{"formula": "ScNbO4", "sg": "Pnc2", "case": "electrons", "xc": "r2SCAN with spin–orbit coupling", "thermoelectric power (TEP) at 300 K with doping of 1e+18 per cubic centimetre [uV/K]": -686, "thermoelectric power (TEP) at 300 K with doping of 1e+19 per cubic centimetre [uV/K]": -489, "thermoelectric power (TEP) at 300 K with doping of 1e+20 per cubic centimetre [uV/K]": -296, "thermoelectric power (TEP) at 300 K with doping of 1e+21 per cubic centimetre [uV/K]": -135}
{"formula": "C₁₂H₁₀Cl₂HgN₂O₄", "sg": "P1̄", "case": "hole-type charge carriers", "xc": "HSE06 with spin–orbit coupling", "thermoelectric power (TEP) at 300 K with doping of 1e+18 per cubic centimetre [uV/K]": 644, "thermoelectric power (TEP) at 300 K with doping of 1e+19 per cubic centimetre [uV/K]": 446, "thermoelectric power (TEP) at 300 K with doping of 1e+20 per cubic centimetre [uV/K]": 244, "thermoelectric power (TEP) at 300 K with doping of 1e+21 per cubic centimetre [uV/K]": 30}
{"formula": "YAuTe₂", "sg": "Amm2", "case": "hole-type charge carriers", "xc": "HSE06 with spin–orbit coupling", "thermoelectric power (TEP) at 300 K with doping of 1e+18 per cubic centimetre [uV/K]": -1, "thermoelectric power (TEP) at 300 K with doping of 1e+19 per cubic centimetre [uV/K]": -1, "thermoelectric power (TEP) at 300 K with doping of 1e+20 per cubic centimetre [uV/K]": -1, "thermoelectric power (TEP) at 300 K with doping of 1e+21 per cubic centimetre [uV/K]": -2}
{"formula": "BaCdSbF", "sg": "P4/nmm", "case": "hole-type charge carriers", "xc": "r2SCAN with spin–orbit coupling", "remark": "The undoped crystal's own electrons and holes change the coefficient by 10 μV/K or more up to 10¹⁹ per cm³ at 600 K and up to 10¹⁹ at 900 K, and the second set's often at heavier doping and lower temperature too. Those values, of which some even have their sign reversed, hang on the gap, and on giving electrons and holes the same relaxation time. r2SCAN usually makes a gap too narrow. HSE06 gives these bands a gap of 0.65 eV", "thermoelectric power (TEP) at 300 K with doping of 1e+18 per cubic centimetre [uV/K]": 458, "thermoelectric power (TEP) at 300 K with doping of 1e+19 per cubic centimetre [uV/K]": 262, "thermoelectric power (TEP) at 300 K with doping of 1e+20 per cubic centimetre [uV/K]": 86, "thermoelectric power (TEP) at 300 K with doping of 1e+21 per cubic centimetre [uV/K]": 38}